DFT results

a free-standing (011) film of 5 cation layers cut from polar orthorhombic (Pca21) Hf0.5Zr0.5O2, polar axis c, Hf and Zr in alternate planes, bare; one-shot HSE06 on r2SCAN+rVV10 orbitals and geometries (remark: not checked against measurements; includes the effect of the field from its faces' net charge; it may have no barrier to the lower form; only metastable); excess energy per surface area (mean of both faces, relative to the crystal): 1.652 J/m²; energy relative to the bulk monoclinic (P21/c) phase: 838.9 meV per cation